Computed values

We ran DFT-LDA on rhombohedral YAlPAs in R3m, rhombohedral and found that its mass density is 3.626 g/cm3, its ⟨dNN⟩ is 2.496 Å, its lattice constant a is 4.039 Å, its lattice parameter c is 21.57 Å and its average of the 4 shortest interatomic distances from the Y site is 2.689 Å. We ran Stillinger-Weber (force field) on cubic CdHg3Se4 in P-43m, cubic (-0.5% isotropic strain within the (001) plane) and found that its mean atomic volume is 27.9 Å3/atom.